DFT results

Task: estimate the DFT (PBEsol) result for Mg2Co2Si (No. 127) (remark: without LO-TO splitting).
Answer: highest Γ-point phonon frequency 428 1/cm

Q: What does r2SCAN meta-GGA give for Ti2SnSi3C6 (No. 1)?
A: The V/N is 12 A^3/atom.

Q: What does PET-OMat-S (machine-learned potential) give for LiTi2C (No. 166)?
A: The lowest q = 0 optical phonon frequency ν_opt (minus sign if imaginary) is 118.8 1/cm.

Task: estimate the r2SCAN meta-GGA result for BaSrNi2Zn2Ge4 (No. 21) (P = 12 GPa).
Answer: a-axis lattice constant 5.823 Å, lattice parameter b 10.13 Å, unit-cell parameter c 5.826 Å, crystallographic density Dx 7.381 g/cm3, mean NN distance 2.560 Å and minimum first-shell distance around Sr 3.172 Å

Task: estimate the r2SCAN meta-GGA result for HgPb3Se2Te2 (No. 65) (+1.2% equibiaxial strain in (010)).
Answer: mean in-plane stress σ∥ (positive = tensile) 1.495 GPa

Q: What does r2SCAN meta-GGA give for PuS (Pm-3m)?
A: The heat of formation is -2.0 eV per atom.
As measured, PuS (Fm-3m) has a formation enthalpy of -105 kcal/mol (298 K).

Task: estimate the DFT-LDA result for Cs2TeO2F4 (I4/mmm) (remark: doubtful).
Answer: reciprocal of the direction-averaged inverse hole effective mass 3.899 m_0

Task: estimate the vdW-DF3-opt2 result for Na3VTe4 (I-43m).
Answer: heat of formation -0.6 eV per atom

Q: What does MS1 give for TiNb2Mn3 (No. 123)?
A: The N(E) within ~0.2 eV of EF is 0.467 states/eV per atom and the maximum atom-resolved spin moment is 0.001 Bohr magnetons.

Q: What does GAM give for Zn2Cd2S2SeTe (No. 40)?
A: The reciprocal of the direction-averaged inverse hole effective mass is 0.216 m_0, the median photon energy hν for optical transitions is 4.697 eV and the ΔE relative to the C2 configuration is 16.54 meV/atom.

Task: estimate the DFT (PBEsol) result for LaLi5 (No. 216).
Answer: bulk modulus B 18 GPa

Task: estimate the MS-PBEl result for Al7Bi3As2Sb2 (No. 160) (remark: doubtful: it includes the strain energy of another functional's geometry).
Answer: heat of formation -0.1 eV per atom